{"formula": "(101) face of alpha-cristobalite SiO₂ carrying 4.9 hydroxyls per square nanometre as single silanols", "case": "C atom (in C4H11O2Si; bonded to 2 H and 2 C) of the adsorbed product of the step O-Si(nPr)(OMe)2* + H2O → O-Si(nPr)(OH)(OMe)* + MeOH (earlier: Si(nPr)(OMe)3 binds at O-H and loses OMe as MeOH), adsorbate coverage of 0.61 per nm²", "xc": "r2SCAN on r2SCAN+rVV10 geometries", "remark": "the product may have lower forms", "ground-state QTAIM charge of C [e]": 0.13, "Bader charge on C in the core-hole state, including the charge of the hole [e]": -1.03, "ΔN_Bader of the adsorbate (core-hole state minus ground state, overestimates charge transfer)": 0.06}